Al3BN4 (P-42m), neutral Al vacancy (site 2 of 2), under +2.4% of biaxial strain in the (001) plane, 32-atom cell, from the pure elements / PET-OMat-S (machine-learned potential) / formation energy E_f: 7.65 eV
chalcopyrite MgSiN₂, (110) facet, t_film = 4.9 Å / GGA-PBE (remark: doubtful: it includes the strain energy of another functional's geometry) / E_surf: 2.04 J/m²
Ni3Fe (I4/mmm), neutral Ni vacancy (site 2 of 2), 32-atom cell, Ni-rich / LAK (remark: doubtful: it includes the strain energy of another functional's geometry) / formation energy E_f: 1.40 eV
HfW₅N₆ (P-31m), V_W× (site 3 of 3), 36 atoms per supercell / GGA-PBE / electronic DOS in a window of about ±0.4 eV centered on the Fermi energy: 0.359 states/eV per atom
4H-SiC (P63mc), (10-10) surface, 10.7 Å film, hydrogen-capped / HSE06@PBE / E_vac − E_CBM: 2.00 eV
tetragonal gamma-LiAlO₂, (001) facet, t_film = 6.3 Å / revPBE+D3(BJ) / E_vac − E_CBM: 2.28 eV
IrRhPd₂ (C2/m), (010) facet, t_film = 6.8 Å / DFT-LDA / electronic DOS in a window of about ±0.2 eV centered on the Fermi energy: 1.826 states/eV per atom
In₃AlGa₂P₃As₃ (Cm), Pb_Ga, 1 of 8 replaced / GGA-PBEsol (remark: doubtful) / ΔE_sub: 1.24 eV
InGa3Se2S2 (P3m1), Cl substituting for Se (site 2 of 2), 1 in 8 / DFT-LDA (remark: doubtful) / net spin magnetic moment per cell: 0.352 μB / maximum site-projected spin moment: 0.020 μB
CdHgZnTe3 (Imm2), (100) surface, 9.0 Å film / RPBE / IP: 5.00 eV
tetragonal HfO₂, (100) facet, t_film = 3.6 Å / HSE06@PBE / E_vac − E_CBM: 1.59 eV [observed: HfO2 (phase not stated): electron affinity = 2.5 eV]
SnSi2Ge3 (P3m1) / MACE-MPA-0 (machine-learned potential) / average volume per atom: 24.1 Å³ per atom
L12 Fe₃Pt (Pm-3m), (111) facet, t_film = 8.5 Å / PW91 / magnetic moment per atom: 2.20 μB per atom
CaCN₂ (R-3m), Ga_C, 1 of 8 replaced / GGA-PBE / ΔE_sub: 4.28 eV
SnSi₅Ge₆ (C2), Sb_Sn, 1 of 4 replaced / GGA-PBE / theoretical largest energy gap near the Fermi level: 0.508 eV / theoretical energy separation between the highest filled and lowest empty states: 0.000 eV
Ti₂NbAl₉ (C2/m), Hf_Ti, 1 of 6 replaced / GGA-PBE / electronic DOS in a window of about ±0.4 eV centered on the Fermi energy: 0.337 states/eV per atom